First-principles data

RPBE run on Cu4Tm3Ge4 (121) (space group Immm) finished: RPBE molecular adsorption energy of NH3 = -0.89 eV
RPBE run on ZrPrGe (001) (space group I4/mmm) finished: RPBE molecular adsorption energy of NH3 = -0.51 eV